Calculated properties

initially clean diamond(100)-(2×1) with symmetric dimers after adsorption of 15.8 H atoms per nm², lateral cell area of 1.01 nm²
functional: HSE06//r²SCAN+rVV10
remark: r2SCAN+rVV10 missed its lab check on level shifts; r2SCAN+rVV10's magnetism here may be an artefact
vacuum-referenced valence-band maximum (VBM) of the slab: -4.87 eV
CBM of the slab vs. vacuum: -0.55 eV

bare (101) surface of anatase TiO<sub>2</sub>, etch step *Ti + *OH + HBr(g) → *Ti-Br + H2O(g) (HBr turning OH into H2O; once the site has reacted with 1 HBr), periodic slab with a lateral area of 1.16 nm²
functional: r²SCAN+rVV10
slab HOMO energy vs. vacuum after reaction, with any gas-phase product removed: -7.30 eV
vacuum-referenced energy of the slab's lowest unoccupied state after reaction and desorption of any volatile product: -5.44 eV
shift in the out-of-plane dipole per cell relative to the pre-step surface (positive toward vacuum, after reaction and loss of any volatile product): -0.09 e Å

otherwise Cl-covered Si(001)-2×1, reaction SbH3(g) → SbH2* + H* (dissociative adsorption) at the two atoms of one dimer (bare Si and bare Si), 2.36 nm² cell
functional: r²SCAN+rVV10
remark: its k-points omit Γ, so the gap may be too wide
vacuum-aligned highest occupied eigenvalue of the initial slab: -6.06 eV
slab LUMO energy relative to vacuum before the reaction step: -4.90 eV

amorphous SiO<sub>2</sub> surface bearing 4.1 OH per square nanometer, etch step (*O)SiF3 + CH3F(g) → *OCH3 + SiF4(g) (CH3F breaking the last Si-O back bond; once the site has reacted with 2 HF), Si site with initial Si-F bond lengths of 1.56, 1.57 and 1.57 Å and Si-O of 1.60 Å, cleavage of the 1.60 Å bond, 1.45 nm² surface cell
functional: r²SCAN+rVV10
remark: one patch of a glass that a learned potential made; one site of one small amorphous model; the surface is metastable, as it has a lower form
slab HOMO energy vs. vacuum after reaction, with any gas-phase product removed: -7.67 eV
vacuum-referenced energy of the slab's lowest unoccupied state after reaction and desorption of any volatile product: -1.47 eV
shift in the out-of-plane dipole per cell relative to the pre-step surface (positive toward vacuum, after reaction and loss of any volatile product): 0.25 e Å

Si0.5Ge0.5(100)-(2×1), with one H on each dimer atom, etch step (*Ge)Si(OH)3 + H2O(g) → *GeH + Si(OH)4(g) (H2O breaking the last Si-Ge back bond; once the site has reacted with 2 H2O), at the Si that starts bonded to O at 1.63, O at 1.64, O at 1.64 and Ge at 2.39 Å, whose 2.39 Å bond breaks, 1.22 nm² cell
functional: r²SCAN+rVV10
remark: its k-points omit Γ, so the gap may be too wide; may include the relief of strain in an etched pit; one random arrangement of the alloy
slab HOMO energy vs. vacuum after reaction, with any gas-phase product removed: -5.09 eV
vacuum-referenced energy of the slab's lowest unoccupied state after reaction and desorption of any volatile product: -3.29 eV

amorphous Ta<sub>2</sub>O<sub>5</sub> surface bearing 4.7 OH groups per nm², full inhibitor layer of butanethiol (bound by BuSH + OH* → C4H9S* + H2O), inhibitor coverage 3.1 nm⁻² (molecules), 1.27 nm² cell
functional: r²SCAN+rVV10
remark: one patch of a glass that a learned potential made; the full layer is unfavourable at 200 °C and 100 Pa; the slab has a lower form
slab E<sub>HOMO</sub> (vacuum level = 0): -5.35 eV
LUMO energy of the slab relative to the vacuum level: -3.27 eV

chlorinated monoclinic HfO2(-111), with 9.2 Cl per nm², 1.31 nm² cell
functional: r²SCAN+rVV10
remark: includes the strain of a crowded layer
vacuum-referenced valence-band maximum (VBM) of the slab: -7.85 eV
CBM of the slab vs. vacuum: -4.20 eV

amorphous InGaZnO<sub>4</sub> surface bearing 6.9 OH groups per nm², full inhibitor layer of butanethiol (bound by BuSH + OH* → C4H9S* + H2O), inhibitor coverage 5.2 nm⁻² (molecules), 1.16 nm² cell
functional: r²SCAN+rVV10
remark: one patch of a glass that a learned potential made; the slab has a lower form
slab E<sub>HOMO</sub> (vacuum level = 0): -4.68 eV
LUMO energy of the slab relative to the vacuum level: -3.83 eV

H-terminated Ge(111) (one H per surface Ge atom), etch step (*Ge)3GeH + H2O(g) + H2O(g) → (*Ge)2GeH(OH) + *GeH + H2O(g) (H2O breaking the Ge-Ge back bond, with a second H2O as the proton's relay), periodic slab with a lateral area of 1.25 nm²
functional: r²SCAN+rVV10
remark: its k-points omit Γ, so the gap may be too wide
pre-reaction highest occupied energy level of the slab with respect to vacuum: -4.69 eV
lowest unoccupied level of the slab relative to the vacuum level before reaction: -3.21 eV
slab HOMO energy vs. vacuum after reaction, with any gas-phase product removed: -4.56 eV

amorphous Al<sub>2</sub>O<sub>3</sub> surface bearing 7.2 OH groups per nm², inhibitor layer of imidazole (bound by imidazole → imidazole*), inhibitor coverage 0.9 nm⁻² (molecules), 1.11 nm² cell
functional: r²SCAN+rVV10
remark: one patch of a glass that a learned potential made; the slab has a lower form
slab E<sub>HOMO</sub> (vacuum level = 0): -5.47 eV
LUMO energy of the slab relative to the vacuum level: -0.88 eV

monolayer h-BN, reaction HfCl4 → HfCl3* + Cl* (dissociative adsorption), 1.35 nm² cell
functional: r²SCAN+rVV10
vacuum-aligned highest occupied eigenvalue of the initial slab: -6.42 eV
slab LUMO energy relative to vacuum before the reaction step: -0.82 eV
change in the cell's outward dipole (with the products adsorbed, from the surface before the step): -0.74 e Å

slab of GaN(10-10) with one OH adsorbed at each top-layer Ga site and one H at each top-layer N site, etch step *Ga + *NH2 + HF(g) → *Ga-F + NH3(g) (HF turning NH2 into NH3; once the site has reacted with 1 HF), periodic slab with a lateral area of 0.99 nm²
functional: r²SCAN+rVV10
pre-reaction highest occupied energy level of the slab with respect to vacuum: -6.82 eV
lowest unoccupied level of the slab relative to the vacuum level before reaction: -3.93 eV
slab HOMO energy vs. vacuum after reaction, with any gas-phase product removed: -6.89 eV
vacuum-referenced energy of the slab's lowest unoccupied state after reaction and desorption of any volatile product: -4.01 eV

H-covered 4H-SiC(11-20), neutral Ge atom on Si's site, 1.07 nm² cell
functional: r²SCAN+rVV10
remark: its k-points omit Γ, so the gap may be too wide
highest occupied level of the slab (with Ge in the top atomic layer, relative to vacuum): -5.42 eV
lowest unoccupied level of the slab (with Ge in the top atomic layer, relative to vacuum): -1.88 eV
highest occupied level of the slab (with Ge in the second atomic layer, relative to vacuum): -5.44 eV
lowest unoccupied level of the slab (with Ge in the second atomic layer, relative to vacuum): -1.90 eV

amorphous form of AlOF, restructured surface, 1.39 nm² supercell
functional: HSE06-D3(BJ)//r²SCAN+rVV10
remark: one site of one small amorphous model
vacuum-referenced valence-band maximum (VBM) of the slab: -9.07 eV
CBM of the slab vs. vacuum: -3.31 eV

β-Si3N4(0001) with 6.0 NH2 and 6.0 NH per nm², etch step (*N)2(*NH)Si(CF3) + HCl(g) → (*N)2(*NH)SiCl + CHF3(g) (HCl replacing CF3), 1.50 nm² cell
functional: r²SCAN+rVV10
pre-reaction highest occupied energy level of the slab with respect to vacuum: -4.63 eV
lowest unoccupied level of the slab relative to the vacuum level before reaction: -0.63 eV
dipole change Δμ per cell along the outward surface normal (TS minus starting surface): -0.59 e Å

bare (100) surface of MgO, etch step *Mg + *OH + HCl(g) → *Mg-Cl + H2O(g) (HCl turning OH into H2O; once the site has reacted with 1 HCl), periodic slab with a lateral area of 1.41 nm²
functional: r²SCAN+rVV10
pre-reaction highest occupied energy level of the slab with respect to vacuum: -6.33 eV
lowest unoccupied level of the slab relative to the vacuum level before reaction: -2.18 eV
dipole change Δμ per cell along the outward surface normal (TS minus starting surface): -0.41 e Å

4H-SiC(0001) with a monolayer of OH (one on each top-layer Si), etch step (*C)3Si(OH) + HCl(g) → (*C)3SiCl + H2O(g) (HCl replacing OH), periodic slab with a lateral area of 0.98 nm²
functional: r²SCAN+rVV10
remark: on the hexagonally stacked one of this polytype's two terraces
pre-reaction highest occupied energy level of the slab with respect to vacuum: -5.79 eV
lowest unoccupied level of the slab relative to the vacuum level before reaction: -3.01 eV
slab HOMO energy vs. vacuum after reaction, with any gas-phase product removed: -5.95 eV
vacuum-referenced energy of the slab's lowest unoccupied state after reaction and desorption of any volatile product: -3.18 eV

H-terminated Si(001)-(2×1) under −3.0% biaxial strain, neutral Sn atom on Si's site, periodic cell with a 2.22 nm² cross section
functional: r²SCAN+rVV10
remark: its k-points omit Γ, so the gap may be too wide
highest occupied level of the slab (with Sn in the fourth atomic layer (between the dimer rows), relative to vacuum): -4.87 eV
lowest unoccupied level of the slab (with Sn in the fourth atomic layer (between the dimer rows), relative to vacuum): -3.74 eV
highest occupied level of the slab (with Sn in the fourth atomic layer (under a dimer row), relative to vacuum): -4.88 eV
lowest unoccupied level of the slab (with Sn in the fourth atomic layer (under a dimer row), relative to vacuum): -3.76 eV

initially bare bixbyite In2O3(111), after adsorbing 0.6 HF per nm², 1.78 nm² cell
functional: HSE06//r²SCAN+rVV10
vacuum-referenced valence-band maximum (VBM) of the slab: -7.07 eV
CBM of the slab vs. vacuum: -4.68 eV

AlN(0001) surface with three quarters of its outermost Al atoms capped by NH<sub>2</sub> and the remainder by NH<sub>3</sub>, etch step *Al + *NH2 + HF(g) + H2O(g) → *Al-F + H2O(g) + NH3(g) (HF turning NH2 into NH3, with H2O as the proton's relay), periodic slab with a lateral area of 1.00 nm²
functional: r²SCAN+rVV10
remark: one edge is a state of the slab's back; the polar slab has an unscreened field
pre-reaction highest occupied energy level of the slab with respect to vacuum: -5.24 eV
lowest unoccupied level of the slab relative to the vacuum level before reaction: -2.39 eV
slab HOMO energy vs. vacuum after reaction, with any gas-phase product removed: -5.42 eV
vacuum-referenced energy of the slab's lowest unoccupied state after reaction and desorption of any volatile product: -2.77 eV

Cu2O(100) with 5.6 bridging OH per nm² (a model of copper's native oxide), 1.43 nm² cell
functional: r²SCAN+rVV10
slab E<sub>HOMO</sub> (vacuum level = 0): -4.16 eV
LUMO energy of the slab relative to the vacuum level: -3.00 eV

clean AlN(11-20), neutral P atom on N's site, 1.07 nm² cell
functional: r²SCAN+rVV10
remark: its k-points omit Γ, so the gap may be too wide
highest occupied level of the slab (with P in the top atomic layer, relative to vacuum): -6.13 eV
lowest unoccupied level of the slab (with P in the top atomic layer, relative to vacuum): -2.27 eV
highest occupied level of the slab (with P in the second atomic layer, relative to vacuum): -5.50 eV
lowest unoccupied level of the slab (with P in the second atomic layer, relative to vacuum): -2.14 eV

GaAs(110) + 8.9 Cl/nm² (adsorbed on the bare surface), lateral cell area of 1.35 nm²
functional: HSE06//r²SCAN+rVV10
remark: a rebuilt layer, which a real surface needn't reach; r2SCAN+rVV10 missed its lab check on level shifts
vacuum-referenced valence-band maximum (VBM) of the slab: -6.40 eV
CBM of the slab vs. vacuum: -4.69 eV